{"compound": "F_i at the Σ3 (111)[1-10] STGB in CsCl-type RuAl", "system": "1.62 solute atoms per nm²", "method": "DFT (r2SCAN)", "min. F-Al interatomic distance, d_min [Å]": 1.99, "Bader partial charge on the F solute [e]": -0.97, "dilation normal to the GB plane relative to the clean GB [Å]": 0.03}
{"compound": "cubic Al", "space_group": "Fm-3m", "system": "Ru-F pair (Ru on Al's site and F off-centre on a vacant Al site), 108-site supercell, 3.42 Å apart, on lattice sites 2.82 Å apart, sharing 1 host neighbour, F beside 3 Al", "method": "DFT (r2SCAN)", "closest F-Al contact [Å]": 1.93, "distance of the fluorine atom from its nominal lattice position [Å]": 1.54}